Calculated properties

At the ωB97M-V/C-PCM//B3LYP-D4 level, the reaction of the F⁻ anion with Sn(OH)3–OSn(OH)3 (model compound for SnO2) that cleaves the Sn–O linkage in water (4 further explicit waters, etchant at 1 mol/L, a path on which the metal first binds the new group) (remark: this method missed its lab check; the change with temperature is unreliable; the metal has fewer neighbors than in many solids, so may react far more easily than its film; the metal may hold too few waters; ωB97M-V's barriers on metals are below measured ones; forms with a further bridge, which can be much lower, were left out) shows a per-bond log10 TST rate (rate in s⁻¹) for 1 M etchant at T = 80 °C of 5.3.
At the ωB97M-V/SMD//B3LYP-D4 level, the intermediate in the aqueous cleavage of the Ge-H bond of GeH(GeH3)F-H (a cluster model of germanium) by water (3 further explicit waters, in pure water, associative path; at this point: adduct) shows a Wiberg bond index (WBI) for the Ge-H bond to the departing group of 0.94, an IAO partial charge of the central Ge of 0.71 e, an IAO partial charge of the leaving hydrogen atom of -0.09 e and a WBI(Ge–O, new bond) of 0.20.
At the scalar-relativistic r²SCAN level, an isolated pair of neutral Br and Tc atoms (lowest electronic state found, relative to the separate atoms) (remark: not checked against measurements; r2SCAN's free Tc atom has a configuration that isn't the lowest in CCSD(T)) shows an interaction energy at a separation of 1.6 Å of 10.30 eV, an interaction energy at a separation of 1.8 Å of 1.716 eV, an interaction energy at a separation of 2 Å of -1.847 eV and an interaction energy at a separation of 2.2 Å of -3.097 eV.
At the DFT (LDA) level, TiO2:Mg (rutile, 1 Mg_Ti + 1 V_O in 8 f.u.) (lowest arrangement found, (101) film clamped to the lattice of RuO2, space group P1, the ideal rutile cell's axes, single domain at 0 K and fixed strain) (remark: the same calculation in r2SCAN+rVV10 missed its lab check; for one orientation of the dopants; r2SCAN+rVV10 missed a lab check of how strain shifts anatase's soft mode; undoped rutile TiO2 comes out much too soft) shows an out-of-plane induced polarization at 1 MV/cm (softer sense) of 6.16 μC/cm² and a stored energy density U (E = 1 MV/cm, out of plane, softer polarity) of 3.07 J/cm³.
According to DFT (r2SCAN), an O atom (bonded to 2 In and 1 Ga at 1.82 to 2.30 Å) in non-crystalline In–Ga–Zn oxide with [In]:[Ga]:[Zn] = 4:1:1 (defect-free, quenched sample 3) (remark: such values missed their lab check; a learned potential made the glass) has a ¹⁷O quadrupole coupling constant (C_Q) of 4.56 MHz and a quadrupole asymmetry parameter η of 0.82.
According to rev-vdW-DF2, the reaction SiH3* → SiH2* + H* on Ni(111) (remark: not checked against measurements) has a ΔE_rxn (species adsorbed separately) of -0.29 eV.
According to TASK on r²SCAN geometries, Mo-doped β-Ga2O3 (C2/m, 4.17% of Ga sites substituted, 1.6×10²¹ cm⁻³) (periodic array of neutral dopants, site beside 6 O, at the undoped r2SCAN lattice, no spin-orbit coupling) (remark: not checked against measurements) has a mean energy of the majority-spin Mo d level in the conduction band (above the valence band edge) of 6.80 eV, a bottom of the majority-spin Mo d level in the conduction band (above the valence band edge) of 6.46 eV, a top of the majority-spin Mo d level in the conduction band (above the valence band edge) of 7.29 eV, a filling of the majority-spin Mo d level in the conduction band of 0.0 % and a share on Mo of the majority-spin Mo d level in the conduction band of 49 %.
At the LAK on r²SCAN geometries level, a Ga atom (bonded to 5 O; 2.28 Å from the defect) at interstitial H (charge -1; as H on metal; nearest metals Ga at 1.6 Å, Ga at 2.3 Å, Ga at 2.6 Å, Ga at 2.7 Å and Ga at 3.1 Å) in amorphous Ga2O3 (remark: such values missed their lab check; a learned potential made the glass; usually not the lowest form at this charge; includes a lasting rearrangement of the glass) shows a C_Q (e²qQ/h) of ⁷¹Ga of -16.3 MHz.
According to r²SCAN+rVV10, layered hexagonal (held flat) AlN with Cr on 50% of the cation sites (stress-free, one quasi-random Al24Cr24N48 cell) (remark: not checked against measurements; an electronic state is unsure; a structure has almost no gap, so the k-mesh may be too coarse; sensitive to the k-mesh or electronic state) has a total energy difference with respect to the wurtzite phase of -17.5 meV per formula unit.
At the r²SCAN + a Boltzmann size-effect model level, D019 Al3Y (P63/mmc) ((10-10) top surface, current in that plane and perpendicular to [0001], single crystal with fully diffuse surfaces) (remark: not checked against measurements; its bulk resistivity comes from a calculation that missed its lab check) shows a thin-film resistivity at 295 K and 5 nm thickness of 40.7 micro-ohm cm, a thin-film resistivity at 295 K and 10 nm thickness of 32.5 micro-ohm cm and a thin-film resistivity at 295 K and 20 nm thickness of 27.8 micro-ohm cm.
According to scalar-relativistic CCSD(T), a neutral Mo atom interacting with a neutral Ag atom in vacuum (lowest electronic state found, relative to the separate atoms) (remark: not checked against measurements) has an interaction energy at a separation of 0.4 Å of 5476.6 eV, an interaction energy at a separation of 0.5 Å of 2849.1 eV, an interaction energy at a separation of 0.6 Å of 1634.5 eV, an interaction energy at a separation of 0.7 Å of 963.1 eV, an interaction energy at a separation of 0.8 Å of 562.0 eV and an interaction energy at a separation of 0.9 Å of 334.9 eV.
According to DFT (LDA), Co substituting for Si at the (112)[1-10] symmetric tilt grain boundary in C11b MoSi2 (1.22 solute atoms per nm²) (remark: the functionals differ on the solute's moment) has a Co solute magnetic moment of 0.11 μ_B.
According to harmonic transition-state theory on r²SCAN+rVV10//rev-vdW-DF2, the reaction cyclo[CCHCHCHCH]* → CHCHCHCHC* on Si-terminated ZrSi2(021) (axes c < a < b) (remark: the same calculation in rev-vdW-DF2 missed its lab check on barriers) has a log10 kf(200 °C) in s⁻¹ of 4.0, a log10 kf(300 °C) in s⁻¹ of 5.7, a log10 kf(400 °C) in s⁻¹ of 6.9 and a log₁₀ of the backward rate constant kb (s⁻¹) at 300 °C of 6.4.
According to r²SCAN+rVV10, AlMe3 adsorbed on fluorinated anatase TiO2(101), with 5.2 terminal F and 5.2 bridging F per nm² (coverage 0.86 per nm², intact) (remark: the gap nearly closes, so it's sensitive to the cell and method; at best metastable, as a reacted form is lower in r2SCAN+rVV10) has an Ec^nl contribution to E_ads of -0.29 eV.
According to r²SCAN+rVV10, the reaction FC6H4NH2 → C6H5FN* + H* (by N-H scission) on clean (110) surface of tungsten (1.13 nm² cell) has a dTS(N–H) of the bond cleaved in the reaction of 1.39 Å, a lower bound on the saddle-point imaginary frequency of 1388 cm⁻¹ and a zero-point energy correction to the transition-state energy relative to the separated reactants of -0.28 eV.
At the r²SCAN+rVV10 level, GaN(0001), with OH on three in four of the top Ga atoms and H2O on the rest, after replacing 2.9 OH per nm² by F (1.05 nm² cell) (remark: the polar slab has an unscreened field; the starting surface has a lower form) shows an Ev of the slab's upper half relative to E_vac of -6.98 eV and a LUMO level of the upper half of the slab relative to vacuum of -3.48 eV.
According to RPBE//rev-vdW-DF2, the dissociation of adsorbed Si2Cl6 into 2 adsorbed SiCl3 on Si-terminated PtSi(011) (lattice parameters b < a < c) (remark: DFT didn't follow the whole path; the reactant is unbound in this method, so this means little) has an energy barrier for the surface reaction from the adsorbed initial state of 0.94 eV.
According to PBEsol ΔSCF on r²SCAN+rVV10 geometries, a surface O atom (bonded to 2 Hf, and to C of the adsorbate; 0.5 Å below the adsorbate-free surface's top heavy atom) beside intact adsorbed hexafluoroacetylacetone (enol) on hydroxylated monoclinic HfO2(-111) surface (2.3 terminal OH/nm², 2.3 bridging OH/nm²) (coverage 0.76 per nm²) (remark: its lab check passed, but had no case like this; at best metastable, as a reacted form is lower; a bond of the surface opens) has an O 1s core-level binding energy (CLBE, from the surface's pre-adsorption vacuum level, aligned to one measured peak) of 537.10 eV and an O 1s binding energy shift relative to the substrate peak of 1.75 eV.
According to RPBE//r²SCAN+rVV10, the reaction HfH* + 3 F* → Hf vacancy + HfHF3(g) at a top Hf atom (originally bonded to 6 F) on amorphous HfF4 (1.39 nm² cell) (remark: not checked against measurements; one site of one small amorphous model) has a desorption energy (E_des) of the etch product of 0.57 eV.
According to transition-state theory on rev-vdW-DF2//r²SCAN+rVV10, the reaction O-H* + MoCl5 → O-MoCl4* + HCl on α-cristobalite SiO2(101) with 4.9 Q³ silanols per nm² (1.63 nm² cell, gas at 10 Pa) (remark: this method missed its lab check on sticking probabilities; a higher saddle may lie on the way; includes a surface proton's move) has a log10 of the first-order rate constant for reaction of the adsorbed species, in s⁻¹, at 250 °C of 12.8.
At the DFT (r2SCAN) level, an O atom (bonded to 3 In and 1 Zn; 3.44 Å from the defect) at an O vacancy holding one H (charge +1; as H on metal; the missing O was bonded to 1 In, 1 Ga and 1 Zn; nearest metals Ga at 2.0 Å, Zn at 2.0 Å, In at 2.5 Å, Zn at 3.2 Å and In at 3.4 Å) in InGaZnO4 (amorphous) (remark: not checked against measurements; a learned potential made the glass; without the cell's charged background, about 0.2 eV higher per unit of positive charge; with the core hole its sign may differ) shows an initial-state O 1s core-level binding energy shift relative to the O average in the defect-free film of -0.07 eV and an initial-state O 1s core-level binding energy shift relative to the same atom in the defect-free structure of 0.14 eV.
At the r²SCAN+rVV10 level, adsorbed SiBr4 on bare Ru(0001) (coverage 0.99 per nm², reacted: split into SiBr (on Ru) and 3 × Br (on Ru), 3 Br-Si bonds opened) (remark: this method missed its lab check; other products may be lower) shows a reactive chemisorption energy, gas-phase reference (negative = exothermic) of -6.37 eV.
According to PBE0-D3(BJ), the gas-phase reaction GeH3I → GeH3 + I has a Ge-I bond length to the leaving ligand in the reactant of 2.515 Å, a Σ(Wiberg-Mayer bond orders) to the leaving ligand of 0.99, a relaxed force constant (1/compliance constant) of the scissile bond of 171 N/m, a total Bader charge of the departing ligand in the reactant complex of -0.39 e and an electronic dissociation energy to unrelaxed fragments of 312 kJ mol⁻¹.
According to RPBE//r²SCAN+rVV10, the reaction Hf(hfac)4* → Hf vacancy + Hf(hfac)4(g) at a top Hf atom (originally bonded to already come out onto the surface, 6.3 Å from its site, and has 6 F) on fluorinated m-HfO2(-111), F areal density 18.3 × 10¹⁴ cm⁻² (in a rebuilt form of the surface, 1.31 nm² cell) (remark: not checked against measurements; crowded by its periodic images; the surface has many rebuilt forms, and lower ones may exist; the surface is metastable, as it has a lower form) has a desorption energy (E_des) of the etch product of -2.26 eV.